trigonal Sc<sub>7</sub>LiB<sub>8</sub>O<sub>4</sub> (P-3m1, no. 164), spin-orbit: if heavy; r²SCAN; electrical resistivity due to phonon scattering at 300 K in the direction of highest conductivity (r²SCAN plus any spin-orbit coupling correction): 32.75 micro-ohm cm; resistivity along the most resistive direction divided by that along the least resistive (r²SCAN, any spin-orbit correction included): 12.87; Ziman resistivity ρ<sub>e</sub>-ph at T = 77 K (r²SCAN plus SOC correction, if any): 1.60 micro-ohm cm; temperature coefficient of the phonon-limited resistivity at 300 K: 0.505 % per K; electron transport relaxation time τ<sub>tr</sub> at 300 K (Drude model, r2SCAN, incl. any SOC correction): 14.4 fs; r2SCAN plasma energy including any spin-orbit correction: 2.68 eV